Calculations on one Kr atom in amorphous phase of Ga2O3 (at one cell's bottleneck, in a ring of 6 Ga and 6 O atoms, centred 1.16 Å from the nearest atom of the undisturbed glass, closest contact Kr to O 2.64 Å) with r2SCAN+rVV10 (remark: not checked against measurements; a learned potential made the glass; bonds of the glass change; a lower path may be missing) yield a barrier to permeation (highest point of the easiest path through the glass, relative to the free gas) of 5.56 eV, a barrier to diffusion (highest point of the easiest path through the glass, relative to the lowest site) of 5.09 eV and a zero-point correction to the barrier to permeation of 0.02 eV.